Simulation summary

- Sr2RuSnO6 (space group P4/mmm): SevenNet-l3i5 (machine-learned potential) GH 74.99 GPa, Hill-averaged Young's modulus 193.3 GPa, elastic tensor component C11 275.1 GPa, elastic tensor component C12 92.59 GPa, elastic tensor component C13 89.02 GPa, elastic tensor component C33 282.1 GPa
- TiTaSi (space group #62): MACE-MPA-0 (machine-learned potential) E_form -0.59 eV per atom
- ordered Cs₀.₅Na₀.₅O₄I (space group #166): GGA-PBEsol (remark: doubtful) E_form -0.77 eV per atom
- K2GeBr6 (space group P21/c): r²SCAN E_form -1.34 eV per atom
- ordered K₀.₂₅Li₀.₇₅H₂N (space group #82): PET-OMAD-S (machine-learned potential) E_form -0.53 eV per atom
- CoPtNi2Si4 (space group Pm), -1% biaxial strain in the (001) plane: GGA-PBEsol computed band-gap energy 0.00 eV
- GePb₂O₆ (space group #21): GGA-PBE me* 0.34 m_e
- PbAl2ZrO6 (space group I-42m): GGA-PBE computed band-gap energy 1.98 eV